Calculated properties

- Ag3 La1 Ni2 (P6/mmm, #191): r²SCAN occupation n_5d per La atom 2.3, La 5d-band center vs. EF (occupied states) -2.49 eV, occupation n_4f per La atom 0.2, La 4f-band center vs. EF (occupied states) -1.65 eV, occupation n_3d per Ni atom 9.0, Ni 3d-band center vs. EF (occupied states) -1.19 eV
- Ba1 La1 O6 Ru1 Zn1 (P1, #1): r²SCAN occupation n_3d per Zn atom 9.9, occupied Zn 3d band center relative to the valence band maximum -5.01 eV, occupation n_4d per Ru atom 5.6, occupied Ru 4d band center relative to the valence band maximum -4.03 eV, occupation n_2p per O atom 5.0, occupied O 2p band center relative to the valence band maximum -2.67 eV
- Ge1 Nb2 Zr1 (Cmcm, #63): r²SCAN occupation n_4d per Zr atom 3.1, Zr 4d-band center vs. EF (occupied states) -1.90 eV, occupation n_4d per Nb atom 4.2, Nb 4d-band center vs. EF (occupied states) -1.93 eV, occupation n_4s per Ge atom 1.3, Ge 4s-band center vs. EF (occupied states) -9.11 eV
- As4 Ir3 La2 Ru1 (P-4m2, #115): r²SCAN occupation n_5d per La atom 2.2, La 5d-band center vs. EF (occupied states) -2.99 eV, occupation n_4f per La atom 0.2, La 4f-band center vs. EF (occupied states) -2.03 eV, occupation n_4d per Ru atom 7.3, Ru 4d-band center vs. EF (occupied states) -2.43 eV
- Ca2 Na4 P4 Sn1 (Cc, #9): r²SCAN+rVV10 occupation n_5s per Sn atom 1.2, occupied Sn 5s band center relative to the valence band maximum -8.37 eV, occupation n_5p per Sn atom 2.5, occupation n_3p per P atom 4.5, occupied P 3p band center relative to the valence band maximum -1.48 eV
- La3ZnGe2 (Pnma): r²SCAN occupation n_5d per La atom 2.2, La 5d-band center vs. EF (occupied states) -1.62 eV, occupation n_4f per La atom 0.1, La 4f-band center vs. EF (occupied states) -1.22 eV, occupation n_3d per Zn atom 9.9, Zn 3d-band center vs. EF (occupied states) -7.35 eV
- Ru1 Te4 W2 (P1, #1): r²SCAN+rVV10 occupation n_4d per Ru atom 7.3, occupied Ru 4d band center relative to the valence band maximum -3.19 eV, occupation n_5d per W atom 5.1, occupied W 5d band center relative to the valence band maximum -2.85 eV, occupation n_5s per Te atom 1.8, occupied Te 5s band center relative to the valence band maximum -11.63 eV
- Cl5 O1 Rb2 Tc1 (I4mm, #107): r²SCAN+rVV10 occupation n_3p per Cl atom 5.5, occupied Cl 3p band center relative to the valence band maximum -2.70 eV
- ordered Mg0.25Cd0.75Se (P-43m, #215): r²SCAN+rVV10 occupation n_4d per Cd atom 10, occupied Cd 4d band center relative to the valence band maximum -7.65 eV, occupation n_4p per Se atom 5.2, occupied Se 4p band center relative to the valence band maximum -1.82 eV
- Ir1 Ni2 (P-3m1, #164): r²SCAN occupation n_3d per Ni atom 8.7, Ni 3d-band center vs. EF (occupied states) -2.25 eV, occupation n_5d per Ir atom 8.0, Ir 5d-band center vs. EF (occupied states) -3.74 eV
- Ag2 Mn1 S4 Si1 (I-42m, #121): r²SCAN occupation n_4d per Ag atom 9.8, occupied Ag 4d band center relative to the valence band maximum -3.10 eV, occupation n_3d per Mn atom 5.3, occupied Mn 3d band center relative to the valence band maximum -2.81 eV, occupation n_3p per Si atom 2.2, occupation n_3p per S atom 4.9
- Ga12 La4 Pt1 (Im-3m, #229): r²SCAN occupation n_5d per La atom 2.5, La 5d-band center vs. EF (occupied states) -2.52 eV, occupation n_4f per La atom 0.2, La 4f-band center vs. EF (occupied states) -1.47 eV, occupation n_5d per Pt atom 8.9, Pt 5d-band center vs. EF (occupied states) -3.49 eV
- Cu2 Pt1 Ti1 Zn1 (P21/m, #11): r²SCAN occupation n_3d per Zn atom 9.9, Zn 3d-band center vs. EF (occupied states) -7.88 eV
- Mo1 Si1 Zr1 (Pmmn, #59): r²SCAN occupation n_4d per Zr atom 3.2, Zr 4d-band center vs. EF (occupied states) -2.22 eV, occupation n_4d per Mo atom 5.3, Mo 4d-band center vs. EF (occupied states) -2.97 eV, occupation n_3p per Si atom 2.9, Si 3p-band center vs. EF (occupied states) -3.46 eV
- B2 Ba2 Cl1 Lu1 O6 (P21/m, #11): r²SCAN occupation n_5p per Ba atom 5.9, occupied Ba 5p band center relative to the valence band maximum -10.79 eV, occupation n_5d per Lu atom 1.2, occupied Lu 5d band center relative to the valence band maximum -3.35 eV, occupation n_4f per Lu atom 14, occupied Lu 4f band center relative to the valence band maximum -1.71 eV
- Co1 Ga1 Ru1 Ti1 (F-43m, #216): r²SCAN occupation n_3d per Ti atom 2.8, Ti 3d-band center vs. EF (occupied states) -2.76 eV, occupation n_3d per Co atom 7.9, Co 3d-band center vs. EF (occupied states) -2.12 eV, occupation n_4d per Ru atom 7.5, Ru 4d-band center vs. EF (occupied states) -2.94 eV
- C7H2ClF3O2 (P21/c, #14): r²SCAN+rVV10 occupation n_3p per Cl atom 5.0, occupied Cl 3p band center relative to the valence band maximum -3.16 eV, occupation n_2p per F atom 5.2, occupied F 2p band center relative to the valence band maximum -6.01 eV
- C14H11O4Rb (C2/c, #15): r²SCAN+rVV10 occupation n_4p per Rb atom 6.0, occupied Rb 4p band center relative to the valence band maximum -8.67 eV, occupation n_1s per H atom 0.7, occupied H 1s band center relative to the valence band maximum -5.39 eV, occupation n_2p per C atom 2.7, occupied C 2p band center relative to the valence band maximum -4.23 eV
- C15H15IN2O4 (Cc, #9): r²SCAN+rVV10 occupation n_2p per N atom 3.3, occupied N 2p band center relative to the valence band maximum -5.58 eV, occupation n_5p per I atom 4.9, occupied I 5p band center relative to the valence band maximum -1.72 eV
- In1 Pa1 Pd6 (P4/mmm, #123): r²SCAN occupation n_6d per Pa atom 3.1, Pa 6d-band center vs. EF (occupied states) -3.96 eV, occupation n_5f per Pa atom 1.6, Pa 5f-band center vs. EF (occupied states) -2.77 eV, occupation n_4d per Pd atom 9.2, Pd 4d-band center vs. EF (occupied states) -3.50 eV
- N1 Sr2 (P-3m1, #164): r²SCAN+rVV10 occupation n_2p per N atom 4.8, N 2p-band center vs. EF (occupied states) -1.80 eV
- Tm(SeO3)F (P21/c): r²SCAN occupation n_5d per Tm atom 1.1, occupied Tm 5d band center relative to the valence band maximum -3.69 eV, occupation n_4p per Se atom 2.1, occupied Se 4p band center relative to the valence band maximum -4.72 eV, occupation n_2p per O atom 4.9, occupied O 2p band center relative to the valence band maximum -2.63 eV
- Y4Si3S12 (P21/c): r²SCAN occupation n_4d per Y atom 1.6, occupation n_3p per Si atom 2.2, occupation n_3p per S atom 4.7, occupied S 3p band center relative to the valence band maximum -2.24 eV
- Ag2 Au7 Cu2 (Imm2, #44): r²SCAN occupation n_3d per Cu atom 9.8, Cu 3d-band center vs. EF (occupied states) -2.33 eV, occupation n_4d per Ag atom 9.9, Ag 4d-band center vs. EF (occupied states) -4.62 eV, occupation n_5d per Au atom 9.8, Au 5d-band center vs. EF (occupied states) -4.27 eV